DFT results

Q: What does HSE06 on r2SCAN geometries give for 3C-SiC (space group F-43m) doped with 1.8×10²¹ cm⁻³ Sb occupying 3.7% of the Si sites (regularly spaced neutral dopants, constrained to the pristine r2SCAN cell, no SO coupling) (remark: this method missed its lab check)?
A: The optical effective mass (undoped host with as many electrons in rigid bands) is 0.371 m_e and the unscreened plasma energy (undoped host with as many electrons in rigid bands) is 2.58 eV.